DFT (PBEsol) gives the (10-10) surface plane of hexagonal Ti-Cu-Al compound Ti2Cu3Al (space group P63/mmc) (8.5 Å thick) a DOS within ~0.2 eV of E_F of 0.856 states/eV per atom, a DOS spin polarization near E_F of 16.78 % and a maximum site-projected spin moment of 1.006 Bohr magnetons.
DFT (PBEsol) gives iodine replacing sulfur (IS) in tetragonal platinous sulfide (space group P42/m) (sublattice concentration 1/16) a calculated max. energy gap near E_F of 0.205 eV and a calculated occupied-unoccupied gap of 0.000 eV. When undoped PtS (tetragonal, B17, P42/mmc) is measured, the optical gap is 0.8 eV (polycrystal).
rev-vdW-DF2 gives monoclinic Sn2NbZrTe7Se (space group Pm) an atomic volume of 30.5 Å³ per atom.
DFT (PBEsol) gives substitutional platinum (PtTi) in alpha-titanium (sublattice concentration 1/36) a substitution energy E_sub of -1.66 eV.
HSE06 hybrid DFT predicts that a neutral Au-on-Bi antisite (next to 6 Au and 1 Ge) in Au4GeBi2 (space group P21/m) (28-atom cell) has a DOS within ~0.4 eV of E_F of 0.338 states/eV per atom.
HSE06 hybrid DFT gives a neutral nickel vacancy defect (VNi) (4-fold site) in tetragonal lanthanum nickel silver silicide La2Ni3AgSi4 (space group P-4m2) (periodic cell with 30 atoms) a DOS within ~0.4 eV of E_F of 0.328 states/eV per atom.
DFT (PBEsol) predicts that lead replacing aluminum (PbAl) in tetragonal Ir-Rh-Al compound Ir3RhAl4 (space group I4/mmm) (sublattice concentration 1/16) has a DOS within ~0.4 eV of E_F of 0.257 states/eV per atom.
HSE06 hybrid DFT predicts that a neutral oxygen vacancy defect (VO) (site 2 of 4) in triclinic silver(II) sulphate (space group P-1) (36-atom supercell, referenced to the pure elements) (remark: doubtful: it includes the strain energy of another functional's geometry) has a ΔE_f of 1.29 eV.
r2SCAN meta-GGA gives 4H-AgI (space group P63mc) a CBM effective mass of 0.25 m₀. In the lab, AgI (phase not stated) shows an electron mass of 0.53 m_e (weighted average over directions).
HSE06 hybrid DFT predicts that Sb substituting for Cu in Cu2SiS3 (space group Cmc21) (1 in 12) has a calculated max. energy gap near E_F of 1.298 eV and a calculated occupied-unoccupied gap of 1.298 eV. In experiments on undoped Cu2SiS3 (phase not stated), the band gap is 2.56 eV.
HSE06 hybrid DFT predicts that Cs substituting for Rb in RbTlBr3 (space group R-3) (1 in 6) has a calculated occupied-unoccupied gap of 1.770 eV.
DFT-LDA gives a neutral Bi interstitial in La5As4Bi (space group I4/mmm) (30-atom cell) a DOS within ~0.4 eV of E_F of 0.222 states/eV per atom.